Simulation summary

the reaction NiCl2* → NiCl* + Cl* on Ni(111) | rev-vdW-DF2 | Ni-Cl separation at the saddle point for the dissociating bond 2.81 Å | TS imaginary mode frequency with a frozen slab (absolute value) 80 cm⁻¹ | total net Bader charge of the adsorbed species in the TS geometry -0.59 e | zero-point energy correction to the forward activation energy -0.01 eV